Calculated properties

Compound & Space group & System & Functional & Result & observed \\
\hline
La$_2$CeO$_5$ & Imm2, orthorhombic & no spin & DFT (r2SCAN) & modulus of rigidity 50 GPa; elastic modulus 132 GPa & - \\
K$_2$In$_2$SiS$_4$ & P2$_1$2$_1$2, orthorhombic & - & DFT (r2SCAN) & theoretical E$_g$^dir 2.02 eV & - \\
Cu2CdTiSe4 & I-42m & - & r2SCAN+rVV10 & total magnetic moment per atom 0.00 μB per atom & - \\
RbIn4 & I4/mmm & - & DFT (r2SCAN) & mean atomic volume 31.0 A^3/atom & - \\
VMoFe & I4mm, tetragonal & - & DFT (r2SCAN) & total magnetic moment per atom 0.00 μB per atom & - \\
CaSb$_2$S$_4$ & R$\bar{3}$m, rhombohedral & - & r2SCAN+rVV10 & average electron effective mass 0.34 m₀ & - \\
TiWO$_2$(PO$_4$)$_2$ & P4/n, tetragonal & - & r2SCAN+rVV10 & pressure coefficient of the mean refractive index 18.14 10⁻³ per GPa; maximum stress-optic coefficient 18.21 per TPa; maximum acousto-optic figure of merit M$_2$ for longitudinal waves 78.1 10⁻¹⁵ s³/kg; max. Brillouin FOM (n⁷p²/ρv) 482.3 10⁻⁹ m² s/kg & - \\
WNiB2 & Pmma & (110) surface, no spin & DFT (r2SCAN) & workfunction 4.95 eV & - \\
hexagonal HgO & P3121 & - & r2SCAN+rVV10 & crystal density 11.21 g cm⁻³; formation energy with respect to competing phases -413 meV atom⁻¹; cohesive energy per atom 2.24 eV/atom & density = 11.14 g/cm³ (trigonal); HgO (rhombic, Pnma): cohesive energy = 2.0619 eV per atom (0 K) \\
La$_3$BiO$_6$ & P$\bar{3}$m1, trigonal & - & hybrid DFT (HSE06) & ΔH$_f$ -2.89 eV/atom & - \\
B2 RuAl & - & - & DFT (r2SCAN) & ΔH$_f$ -0.71 eV/atom & formation enthalpy = -120 kJ/mol \\
Mg3PbO & Pm-3m & - & r2SCAN+rVV10 & mean atomic volume 16.6 A^3/atom & - \\
Ni$_2$GaSi$_3$ & P$\bar{4}$m2, tetragonal & - & DFT (r2SCAN) & total magnetic moment per atom 0.00 μB per atom & - \\
NaLuRhH$_6$ & F$\bar{4}$3m, cubic & - & linear response in r2SCAN & electron-phonon coupling constant λ 0.40 & - \\
Na7Lu3Ti2O12 & C2/m & - & hybrid DFT (HSE06) & theoretical E$_g$^dir 4.48 eV; crystal density 5.54 g cm⁻³ & - \\
Li2CdTl & Fm-3m & - & DFT (r2SCAN) & ΔH$_f$ -0.26 eV/atom & - \\
half-Heusler MgPtSb & F-43m & - & r2SCAN+rVV10 & ΔH$_f$ -0.76 eV/atom & - \\
NbS2ICl & P-1 & - & rev-vdW-DF2 & crystal density 4.24 g cm⁻³; formation energy with respect to competing phases 5 meV atom⁻¹ & - \\
GeP$_2$ & Pnma, orthorhombic & - & DFT (r2SCAN) & crystal density 3.29 g cm⁻³; cohesive energy per atom 3.57 eV/atom & - \\
Sr$_5$Cd$_2$Se$_7$ & C2/m, monoclinic & - & r2SCAN+rVV10 & crystal density 5.14 g cm⁻³; formation energy with respect to competing phases 59 meV atom⁻¹; cohesive energy per atom 4.09 eV/atom & - \\
TiSiTe & P4/nmm, tetragonal & - & isotropic Eliashberg theory in r2SCAN & isotropic Eliashberg T$_c$ (r2SCAN) 0.0 K & - \\
Ti$_7$C$_4$O$_4$ & P$\bar{3}$m1, trigonal & - & r2SCAN+rVV10 & maximum plasma frequency over all directions 4.18 eV; difference between the maximum and minimum plasma frequencies 3.76 eV & - \\
GaZrS$_3$ & P3m1, trigonal & temperature: 300, mass of: Ga, mass: 45.6 & Boltzmann equation in r2SCAN+rVV10, with Ga's mass set to 45.6 & directionally averaged κ$_L$ at 300 K from the r2SCAN phonon BTE with one element's mass altered 14.89 W/(m·K); largest principal value of the r2SCAN BTE lattice thermal conductivity tensor at 300 K with the mass of one element artificially altered 21.90 W/(m·K); minimum over directions of the lattice thermal conductivity κ$_l$ at 300 K from r2SCAN Boltzmann transport with mass substitution on one element 0.86 W/(m·K); κ$_{lat}$ anisotropy ratio (max/min) at 300 K from the r2SCAN phonon BTE with mass substitution on a single element 25.35; isotopically pure average lattice thermal conductivity at 300 K (r2SCAN, BTE, one element's mass changed) 15.44 W/(m·K); mean phonon Γ/ω at 300 K (r2SCAN BTE, atomic mass of one species altered) 2.4 % & - \\
Ni$_3$Cd$_2$S$_2$ & R$\bar{3}$m, rhombohedral & - & DFT-PBEsol & crystal density 7.07 g cm⁻³; DOS at E$_F$ 0.40 per eV per atom & - \\